Calculations on bilayer α-In2Se3 with AbBcA BaCcB stacking (tetrahedral sides facing away from each other) (out-of-plane pressure of 0.5 GPa, stacking labeled bottom to top, anions in uppercase) with HSE06-D3(BJ) on r2SCAN+rVV10 geometries (remark: not checked against measurements; a layer's own planes slip at some shifts, so it may keep its form only by symmetry) yield an electrostatic potential step (vacuum above minus below) of 17.5 mV.

Calculations on a 5-layer stack of WS2 in AbA CaC AbA CaC AcA stacking (sites lettered from the bottom, anions in capitals) with HSE06-D3(BJ) on r2SCAN+rVV10 geometries (remark: not checked against measurements) yield an electrostatic potential step (vacuum above minus below) of 48.4 mV and an out-of-plane 2D polarization (positive upward) of 0.429 pC/m.